## amorphous SiO2 with a surface OH density of 4.1 nm⁻², band of the Si-O stretch of OH bonded to Si (mixed with the motion of the slab's own bonds; the lower in wavenumber of 2 such; one mode per cell) at the reacting site before the step O-H* + SiMe3Cl → O-SiMe2Cl* + CH4, 1.5 nm² cell
GGA-PBEsol results
remark: one small patch, and a learned potential made the glass
⟨d⟩ of the stretching bonds: 1.646 angstrom

## OH-covered monoclinic HfO2(-111) (2.3 terminal OH nm⁻², 2.3 bridging OH nm⁻²), band of the C-O stretch of CO bonded to Mo (the higher in wavenumber of 2 such; one mode per cell) at the reacting site after the step Mo(CO)6 → Mo(CO)5* + CO, 1.3 nm² cell
r2SCAN+rVV10 results
remark: the product may have lower forms
⟨d⟩ of the stretching bonds: 1.145 angstrom
axial component of the bond's Cartesian interatomic force constant: 104.3 eV/Å²

## hydroxylated (0001) surface of α-Al2O3 at a bridging OH coverage of 15.3 nm⁻², band of the Hf-O stretch of O bonded to two Al and Hf (mixed with the skeletal bend at Al bonded to six O; Al-O stretch of O bonded to two Al and Hf; one mode per cell) at the reacting site after the step O-H* + HfI4 → O-HfI3* + HI, 1.4 nm² cell
rev-vdW-DF2 results
remark: the product may have lower forms
⟨d⟩ of the stretching bonds: 1.963 angstrom

## Ge(100)-(2×1), with one H on each dimer atom, band of the antisymmetric C-H stretch of CH3 bonded to N (the lower in wavenumber of 2 such; 9 modes per cell) at the reacting site after the step Ge-H* + Hf(NMe2)4 → Ge-Hf(NMe2)3* + HNMe2, 1.3 nm² cell
r2SCAN+rVV10 results
remark: the product may have lower forms
⟨d⟩ of the stretching bonds: 1.101 angstrom
axial component of the bond's Cartesian interatomic force constant: 27.6 eV/Å²

## otherwise hydrogen-covered silicon (110) face, band of the Si-H stretch of SiH bonded to Ge and two Si (one mode per cell) at the reacting site after the step GeH3* → GeH* + H2(g) (at two bonded surface atoms (Ge-GeH3 and Ge-H)), 1.3 nm² cell
r2SCAN+rVV10 results
remark: the product may have lower forms
⟨d⟩ of the stretching bonds: 1.490 angstrom
axial component of the bond's Cartesian interatomic force constant: 16.2 eV/Å²

## bare Ru(0001), band of the C-C stretch of CH3 bonded to C (mixed with the rock of CH3 bonded to C; skeletal bend at S bonded to C and three Ru; one mode per cell) at the reacting site after the step EtSH → SEt* + H* (EtSH dissociates at a bond to H), 1.0 nm² cell
r2SCAN+rVV10 results
remark: the product may have lower forms
⟨d⟩ of the stretching bonds: 1.512 angstrom
axial component of the bond's Cartesian interatomic force constant: 19.0 eV/Å²
fraction of the band's vibrational character from the assigned motion: 43 %

## bare AlN(10-10), band of the Al-N stretch of N bonded to Al and two C (mixed with the motion of the slab's own bonds; one mode per cell) at the reacting site after the step SiMe3(NMe2) → SiMe3* + NMe2*, 0.9 nm² cell
rev-vdW-DF2 results
remark: the product may have lower forms
⟨d⟩ of the stretching bonds: 1.840 angstrom

## clean Si0.75Ge0.25(001)-2×1, band of the antisymmetric Si-H stretch of SiH3 bonded to Si (one mode per cell) at the reacting site after the step SiH4(g) → SiH3* + H* (at the two atoms of one dimer (bare Si and bare Si)), 2.4 nm² cell
rev-vdW-DF2 results
remark: the product may have lower forms
⟨d⟩ of the stretching bonds: 1.496 angstrom

## β-phase Si3N4 (0001) surface with areal densities of 6.0 NH2/nm² and 6.0 NH/nm², band of the C-O stretch of CO bonded to Mo (the lower in wavenumber of 2 such; 4 modes per cell) at the reacting site after the step Mo(CO)6 → Mo(CO)5* + CO, 1.5 nm² cell
GGA-PBEsol results
remark: the product may have lower forms
⟨d⟩ of the stretching bonds: 1.160 angstrom